Crystal  System  Theory  Remark  O-Si bond distance [Å]  r(O_surf–Si_ads) [Å]
α-cristobalite SiO2(101) slab with single (Q3) silanols at a coverage of 4.9 nm⁻²  surface O atom (bonded to Si, and to Si of the adsorbate; 0.3 Å below the adsorbate-free surface's top heavy atom) beside the adsorbed product of the step O-H* + SiMe3Cl → O-SiMe3* + HCl, adsorbed at a surface density of 0.61 × 10¹⁴ per cm²  r2SCAN+rVV10  the product may have lower forms  1.60  1.66